{"formula": "monoclinic HfO2", "sg": "P21/c", "case": "Mg on Hf's site next to interstitial Cu, charge +2, spin 1/2, about C1 symmetry, nucleus: Cu with 4 O at 1.81 to 1.84 Å, 1 Mg at 2.49 Å and 1 Hf at 2.65 Å, part of the defect, 3.57 Å from the atom with the most spin", "xc": "PBEsol on HSE06 geometries", "remark": "transition-metal guests' couplings missed their lab check", "⁶³Cu isotropic hyperfine constant [MHz]": -11.0, "⁶³Cu anisotropic hyperfine constant b (A∥ = a + 2b) [MHz]": 3.15}